Calculated properties

a-Ta2O5 with an OH site density of 4.7 sites/nm², reaction O-H* + Ru(EtCp)(dmpd) → O-Ru(dmpd)* + EtCpH (Ru(EtCp)(dmpd) = (2,4-dimethylpentadienyl)(ethylcyclopentadienyl)ruthenium), 1.27 nm² cell / rev-vdW-DF2//r2SCAN+rVV10 (remark: r2SCAN+rVV10 missed its lab check on barriers; one patch of a glass that a learned potential made; the saddle may be that of another motion; the slab has a lower form) / surface reaction barrier starting from the adsorbed state 1.33 eV / transition-state level, with the zero of energy at the separated reactants 0.11 eV
Si44N62H26 model of a-SiN:H with 20% hydrogen content, reaction Si-N + H2S → Si-SH + H-N of one molecule with one Si-N bond, at one 1.79 Å bond picked for a low transition state, with the attacked Si bonded to 1 H and 3 N, and the leaving N to 1 H and 2 Si at angles of 119° and 126° to the bond / rev-vdW-DF2 on r2SCAN+rVV10 geometries (remark: barely checked against measurements; the glass is a bond-switching model; probably about 0.2 eV too low, to judge by coupled cluster on molecules) / barrier height from the molecule's lowest-energy configuration adjacent to the bond 0.45 eV
methylated amorphous SiO2 with 2.8 Si-CH3/nm² and 1.4 OH/nm² (model of SiOCH), reaction butanal → C4H8O(CH3)* (in which the surface's Si-C bond parts, with what it took from the surface in brackets), 1.45 nm² cell / ωB97M-V//r2SCAN+rVV10 (remark: r2SCAN+rVV10 missed its lab check on barriers; one patch of a glass that a learned potential made; the slab may have a lower form) / surface reaction barrier starting from the adsorbed state 2.83 eV / transition-state level, with the zero of energy at the separated reactants 1.96 eV
clean Ru(0001), reaction SiMe3Cl → SiMe3* + Cl* (SiMe3Cl = chlorotrimethylsilane), 1.01 nm² cell / optB88-vdW//r2SCAN+rVV10 (remark: r2SCAN+rVV10 missed its lab check on barriers) / surface reaction barrier starting from the adsorbed state 0.65 eV / transition-state level, with the zero of energy at the separated reactants -0.11 eV
W(110) with a 0.5 ML p(2×1) O overlayer in threefold hollow sites, reaction HfCl4 → HfCl3* + Cl* (dissociative adsorption), 1.13 nm² cell / rev-vdW-DF2//r2SCAN+rVV10 (remark: r2SCAN+rVV10 missed its lab check on barriers) / barrier height referenced to the adsorbed state 0.03 eV / ΔE‡ measured from the infinitely separated reactants -1.73 eV / reverse barrier 0.15 eV / max(E_j − E_i) over all states i and later states j of the reaction path 0.03 eV
otherwise H-passivated Si(001)-2×1 surface, reaction BCl3(g) → BCl2* + Cl* (dissociative adsorption) at the two atoms of one dimer (bare Ge and bare Ge), 2.36 nm² cell / r2SCAN+rVV10 (remark: this method missed its lab check on barriers; no saddle was found) / E_a (relative to the path's starting point) 0.00 eV
otherwise clean Si(001)-2×1, strained by +1.5% in its plane, reaction SiH2Cl* → SiH2* + Cl* (decomposition of an adsorbed fragment; the group's Cl moves to a surface Si atom that is three or more bonds from its site, and its Si atom bonds to a surface Si atom that is two bonds from its site) at the two atoms of one dimer (Si-SiH2Cl and Si-Cl), 2.44 nm² cell / rev-vdW-DF2//r2SCAN+rVV10 (remark: r2SCAN+rVV10 missed its lab check on barriers; a bare dimer is flat rather than buckled in some state; on this stretched face a flat dimer may be lower; the path was followed in a higher electronic state) / E_a (relative to the path's starting point) 0.75 eV / reverse barrier 1.09 eV / max(E_j − E_i) over all states i and later states j of the reaction path 0.75 eV
Re(0001) with its terrace covered by 1.0 O per nm², etch step *ReO + *O → ReO2(g) (the Re is an adatom, and takes O from the terrace), 1.05 nm² cell / RPBE//r2SCAN+rVV10 (remark: not checked against measurements) / activation energy 0.67 eV / reverse activation barrier relative to the adsorbed products 0.25 eV
amorphous hydrogenated silicon with 10 at.% hydrogen content (simulated as H12Si108), reaction Si-H + H2 → Si-H + H2 of one molecule with one Si-H bond, at one 1.5 Å bond picked for a low product, with the attacked Si bonded to 1 H and 3 Si, and the leaving H to 1 Si / rev-vdW-DF2 on r2SCAN+rVV10 geometries (remark: barely checked against measurements; a learned potential made the glass; other bonds change too; probably about 0.2 eV too low, to judge by coupled cluster on molecules) / barrier height from the molecule's lowest-energy configuration adjacent to the bond 2.53 eV
NiAl(110) with 1.1 F per nm² on its terrace, etch step *AlF2 + *F → AlF3(g) (the Al is an adatom, and takes F from the terrace), 0.92 nm² cell / RPBE//r2SCAN+rVV10 (remark: not checked against measurements; another form of the site takes a further ligand with no barrier) / activation energy 0.04 eV / reverse activation barrier relative to the adsorbed products 0.22 eV / highest overall barrier between any state and a later state, with the desorption step counted 0.66 eV
4H-SiC(0001), with one H on each top Si atom, etch step (*C)3SiH + HF(g) → (*C)3SiF + H2(g) (HF replacing H), 0.98 nm² cell / HSE06-D3(BJ)//r2SCAN+rVV10 with a CCSD(T) cluster correction (remark: r2SCAN+rVV10 missed its lab check on barriers; on the hexagonally stacked one of this polytype's two terraces) / E_act (adsorbed reactants → TS) 1.76 eV / transition-state energy minus the sum of the isolated reactant energies 1.69 eV / E_a,rev (from adsorbed products) 3.00 eV
amorphous HfO2 with 6.7 OH per nm², reaction C2H5O* + H2O → EtOH + OH* at a full inhibitor layer of ethanol (bound by EtOH + OH* → C2H5O* + H2O; 5.9 per nm²), 1.19 nm² cell / ωB97M-V//r2SCAN+rVV10 (remark: r2SCAN+rVV10 missed its lab check on layers' densities and losses; one patch of a glass that a learned potential made; the reference surface relaxed to a lower form) / surface reaction barrier starting from the adsorbed state 0.82 eV / transition-state level, with the zero of energy at the separated reactants -0.32 eV / adsorbed-product state energy with respect to the isolated reactants -0.54 eV / reaction energy from the separated reactants to the separated products 0.21 eV / desorption energy of the gaseous by-product 0.75 eV
hydrogen-passivated Ge(100)-2×1 surface with one hydrogen atom on each dimer atom, etch step (*Ge)2(*GeH)GeH + HF(g) → (*Ge)(*GeH)GeHF + *GeH (HF breaking the Ge-Ge back bond), 1.28 nm² cell / RPBE//r2SCAN+rVV10 (remark: r2SCAN+rVV10 missed its lab check on barriers) / E_act (adsorbed reactants → TS) 1.67 eV / transition-state energy minus the sum of the isolated reactant energies 1.68 eV / reverse barrier 1.02 eV
β-Si3N4(0001) surface with OH and NH densities of 6.0 and 6.0 nm⁻², respectively, reaction N-H* + Mo(C6H6)2 → N-Mo(C6H6)(C6H6·H)*, 1.50 nm² cell / rev-vdW-DF2//r2SCAN+rVV10 (remark: r2SCAN+rVV10 missed its lab check on barriers; a higher saddle may lie on the way; a lower path may exist; from a constrained structure, not a true saddle; its electronic state is in doubt; the path was followed in a higher electronic state; the saddle may be that of another motion; the slab has a lower form) / surface reaction barrier starting from the adsorbed state 2.97 eV
clean Mo(110), reaction AlMe3 → C3H8Al* + H* (by C-H scission; AlMe3 = trimethylaluminium), 1.12 nm² cell / r2SCAN+rVV10 (remark: this method missed its lab check on barriers; a lower path may exist; a lower, reacted state exists) / surface reaction barrier starting from the adsorbed state 0.53 eV
amorphous TiO2 with 4.1 OH per nm², carrying the product of Ru(dmbd)(CO)3 → Ru(dmbd)(CO)2* + CO, reaction Ru(dmbd)(CO)2* + H2 → Ru(dmbd)(CO)2(H2) (which leaves the surface), 1.46 nm² cell / HSE06-D3(BJ)//r2SCAN+rVV10 (remark: not checked against measurements; one patch of a glass that a learned potential made) / surface reaction barrier starting from the adsorbed state 0.70 eV / transition-state level, with the zero of energy at the separated reactants 0.41 eV / adsorbed-product state energy with respect to the isolated reactants -0.26 eV / reaction energy from the separated reactants to the separated products 0.66 eV / desorption energy of the gaseous by-product 0.92 eV